Computed values

When AsIn4Te3 (I4/mmm) is calculated with r2SCAN+rVV10, the volumetric mass density is 6.85 g/cm³, the ΔE vs. competing phases is 92 meV/atom, the E_coh is 2.97 eV/atom and the N(EF) is 0.32 per eV per atom.

We ran r²SCAN on Ni5Rh3 (Cmmm) and found that its volumetric mass density is 10.41 g/cm³, its ΔE vs. competing phases is 26 meV/atom, its E_coh is 4.92 eV/atom and its N(EF) is 1.00 per eV per atom.

When CuSbS3 (Pnma) is calculated with r2SCAN+rVV10, the volumetric mass density is 4.20 g/cm³, the ΔE vs. competing phases is 89 meV/atom, the E_coh is 3.43 eV/atom and the N(EF) is 0.14 per eV per atom.

We ran r²SCAN on AlIr3La2 (R-3m) and found that its volumetric mass density is 12.72 g/cm³, its ΔE vs. competing phases is 13 meV/atom, its E_coh is 6.34 eV/atom and its N(EF) is 0.34 per eV per atom.